{"formula": "ordered Cd₀.₈Hg₀.₂S₀.₈Se₀.₂", "sg": "Cm, no. 8", "case": "neutral S vacancy (site 1 of 4), 30-atom supercell, elemental reference states", "xc": "DFT-HSE06", "defect formation energy [eV]": 3.03}
{"formula": "LaKO₂", "sg": "P6₃/mmc, no. 194", "case": "neutral K vacancy, 32-atom supercell, elemental reference states", "xc": "DFT-r2SCAN", "defect formation energy [eV]": 3.72}
{"formula": "LaK₂O₆At", "sg": "Fm3̄m, no. 225", "xc": "HSE12", "calculated gap between filled and empty levels [eV]": 3.035}
{"formula": "Ti5In4", "case": "(110) film, about 7 Å thick, with Pb for the outermost In", "xc": "DFT-PBEsol", "work function [eV]": 4.20}
{"formula": "double perovskite NiMnBi₂O₆", "sg": "P2₁/c, no. 14", "case": "Sb-on-Bi substitution, on 1 of 8 sublattice sites", "xc": "DFT-PBEsol", "net spin moment of the cell [μB]": 20, "largest spin moment on one atom [μB]": 2.611}
{"formula": "Pd₄WHf₃Si₄", "sg": "Pm, no. 6", "xc": "HSE12", "density of states within about 0.4 eV of the Fermi level [states/eV per atom]": 0.285}
{"formula": "ordered Ge₀.₂Si₀.₈", "sg": "I4₁/amd, no. 141", "xc": "DFT-r2SCAN", "lattice constant a [Å]": 3.876, "lattice constant c [Å]": 27.38, "density [g/cm³]": 2.986, "mean distance to the nearest neighbour [Å]": 2.366, "shortest distance between two atoms other than H [Å]": 2.359}
{"formula": "Sc2CuSe", "sg": "P21/m", "case": "Te substituting for Se, 1 in 8", "xc": "DFT-HSE06", "substitution energy [eV]": 1.37}